Calculated properties

## elementary step CCH<sub>2</sub>CH<sub>2</sub>CO* + O* → CCHCH<sub>2</sub>CO* + OH* on Ru(0001)
r2SCAN+rVV10//rev-vdW-DF2 results
remark: the same calculation in rev-vdW-DF2 missed its lab check
transition-state energy relative to the separately adsorbed reactants: 1.68 eV

## reaction MoCp2Cl2* + Si* → MoCp2Cl* + SiCl* on Mo(110)
optB88-vdW//rev-vdW-DF2 results
remark: the same calculation in rev-vdW-DF2 missed its lab check; the barrier may be too low, as DFT didn't follow the whole path; the barrier may be far too high, as the path may not begin at the reactant's lowest pose
transition-state energy relative to the separately adsorbed reactants: 1.28 eV

## acac_ad + NH<sub>3</sub>_ad → Hacac_ad + NH<sub>2</sub>_ad on the (211) surface of Ir, Hacac: acetylacetone (enol), acac: acetylacetonate
r2SCAN+rVV10//rev-vdW-DF2 results
remark: the same calculation in rev-vdW-DF2 missed its lab check; the barrier may be too low, as DFT didn't follow the whole path
transition-state energy relative to the separately adsorbed reactants: 1.14 eV

## elementary step CHCHCHCHCO* + O* → CCHCHCHCO* + OH* on Rh(111)
optB88-vdW//rev-vdW-DF2 results
remark: the same calculation in rev-vdW-DF2 missed its lab check
transition-state energy relative to the separately adsorbed reactants: 1.53 eV

## reaction Si2H6* + Br* → SiH3SiH2* + HBr* on Si-terminated C54-TiSi2(111) precovered with 8.8 Br per nm², 1.36 nm² of surface per periodic cell
RPBE//rev-vdW-DF2 results
remark: the surface itself rearranges; the layer has a lower arrangement that the search missed; the barrier may be too high, as the path starts above the reactants' lowest state; the layer rearranges into a lower form than its reference; the search may have missed a lower arrangement of the layer; may include a further rebuilding of the surface; the layer is metastable
transition-state energy relative to the separately adsorbed reactants: 2.53 eV

## CuI(ad) + B(ad) → Cu(ad) + BI(ad) on Cu(111)
rev-vdW-DF2 results
remark: this method missed its lab check; the saddle is only one stage's, and another may be higher; a lower minimum lies just before the saddle; DFT didn't follow the whole path; the top lies below the separated reactants or products
transition-state energy relative to the separately adsorbed reactants: -0.14 eV

## TaI<sub>5</sub>* + AlH<sub>2</sub>* -> TaI<sub>4</sub>* + AlH<sub>2</sub>I* on Al-terminated Al<sub>3</sub>Ta (110)
rev-vdW-DF2 results
remark: this method missed its lab check; a lower minimum lies just before the saddle; further bonds break past the saddle
transition-state energy relative to the separately adsorbed reactants: 0.01 eV

## reaction Co(acac)2* + H* → Co(acac)* + Hacac* on Si-terminated CoSi2(111), Hacac: acetylacetone (enol), acac: acetylacetonate
optB88-vdW//rev-vdW-DF2 results
remark: the same calculation in rev-vdW-DF2 missed its lab check; a lower path, on which other bonds change too, may exist; only an estimate, as no saddle converged
transition-state energy relative to the separately adsorbed reactants: 0.95 eV

## TiBr4(ads) + AlCl2(ads) → AlBrCl2(ads) + TiBr3(ads) on Al-terminated γ-TiAl(110)
optB88-vdW//rev-vdW-DF2 results
remark: the same calculation in rev-vdW-DF2 missed its lab check
transition-state energy relative to the separately adsorbed reactants: 0.35 eV

## formation of HF* and Zn* from ZnF* and H* on W(110)
optB88-vdW//rev-vdW-DF2 results
remark: the same calculation in rev-vdW-DF2 missed its lab check; the saddle is only one stage's, and another may be higher; DFT didn't follow the whole path
transition-state energy relative to the separately adsorbed reactants: 1.53 eV

## step Si<sub>3</sub>H<sub>8</sub>* + F* → SiH<sub>3</sub>SiH<sub>2</sub>SiH<sub>2</sub>* + HF* on NbSi<sub>2</sub>(10-12) with Si termination
optB88-vdW//rev-vdW-DF2 results
remark: the same calculation in rev-vdW-DF2 missed its lab check; a lower path, on which other bonds change too, may exist; only an estimate, as no saddle converged
transition-state energy relative to the separately adsorbed reactants: 1.71 eV

## elementary step CHCHCH<sub>2</sub>O* + O* → CCHCH<sub>2</sub>O* + OH* on Co(0001)
optB88-vdW//rev-vdW-DF2 results
remark: the same calculation in rev-vdW-DF2 missed its lab check
transition-state energy relative to the separately adsorbed reactants: 1.03 eV

## reaction H2O* + O* → 2 OH* on Mo/Si-terminated tetragonal MoSi2(110)
r2SCAN+rVV10//rev-vdW-DF2 results
remark: the same calculation in rev-vdW-DF2 missed its lab check; a lower minimum lies just before the saddle
transition-state energy relative to the separately adsorbed reactants: 0.30 eV